{"formula": "YIr2Si2", "sg": "I4/mmm", "case": "(001) surface", "xc": "learned potential, on a structure that it relaxed and DFT didn't", "MLIP adsorption energy of O (MLIP-relaxed structure, no DFT relaxation) [eV]": -1.99, "MLIP adsorption energy of OH at the MLIP-relaxed geometry, without DFT relaxation [eV]": -1.64, "E_ads(O) − E_ads(OH) (ML potential energies and geometry, not DFT-relaxed) [eV]": -0.35}